Computed values

VGe (space group P213), (001) surface, 4.8 Å film by rMS-RPBEl -> computed band gap E_g 0.0 eV
Ag2PdF4, (010) surface slab, ~9 Å thick, indexed on the ordered crystal's axes, outermost F replaced by Br by r2SCAN meta-GGA -> computed band gap E_g 1.4 eV
Mg2YPd(001) surface (space group Cmcm, No. 63), 16.5 Å thick film by mBEEF -> computed band gap E_g 0.0 eV
BaPdNiGa(11-20) surface (space group R3m, No. 160), 6.4 Å thick film by HSE06 hybrid DFT -> computed band gap E_g 0.0 eV
SrMgZn2Ge2, (11-20) surface slab, ~9 Å thick, indexed on the ordered crystal's axes, outermost Zn replaced by Cd by HSE06 hybrid DFT -> computed band gap E_g 0.0 eV
Mg2Sc2Ag3(0001) surface (space group R-3m, No. 166), 14.2 Å thick film by DFT (PBEsol) -> computed band gap E_g 0.0 eV
CoCrO4 (cobalt chromate) (space group Cmcm, No. 63), (110)-oriented surface, 13.4 Å thick film by HSE06 hybrid DFT -> computed band gap E_g 2.3 eV
Ni5GaSe2 (space group I4/mmm, No. 139), 2D slab, 2 layers thick by HSE06 hybrid DFT -> computed band gap E_g 0.0 eV